Calculated properties

TASK run on vacant Ge site near the boundary between GeO2 and a Ge(001) substrate, Ge side of interface 1, 2.1 Å in, site bound to 4 Ge (remark: one site in one model; one charge is only metastable; includes a wider rearrangement of the stack; its rebonding leaves an atom further out short of a bond; not converged with the cell's size; the same calculation in HSE06 missed its lab check) finished: -3/-4 CTL with respect to the VBM of Ge = 0.89 eV